We ran MS-B86bl on Ru4AuAl5 (P4/mmm) and found that its mean density of states in a window of roughly ±0.2 eV centred on EF is 0.511 states/eV per atom.